DFT results

We ran SevenNet-l3i5 (machine-learned potential) on Cd4Ga2O7 (P63/mmc) (remark: without LO-TO splitting) and found that its highest-frequency Γ mode without LO–TO splitting is 538 cm⁻¹.